DFT results

Task: estimate the PBE0-D3(BJ) result for the gas-phase reaction PbBr3 → PbBr2 + Br.
Answer: interatomic distance from lead to the bromine atom of the leaving ligand in the reactant 2.597 angstrom, summed Wiberg-Mayer bond order to the departing ligand 0.86, relaxed force constant of the breaking bond 130 N/m, q_Bader(leaving ligand) in the reactant -0.40 e and vertical electronic dissociation energy (unrelaxed fragments) 112 kJ mol⁻¹